DFT results

- ordered Sn0.5Si0.5C (P63mc), neutral Sn-site vacancy, supercell size: 32 atoms: PBE0 (remark: doubtful: the moment doesn't fit the electron count, so bands are partly filled on this k-mesh) computed largest eigenvalue gap in the neighborhood of the Fermi level 0.625 eV, computed energy gap between occupied and unoccupied states 0.000 eV, M_tot per cell 1.492 μ_B, highest spin magnetic moment among all atomic sites 0.406 μ_B
- In2AlGaO6 (P-6m2): PBEsol computed largest eigenvalue gap in the neighborhood of the Fermi level 1.786 eV, computed energy gap between occupied and unoccupied states 1.786 eV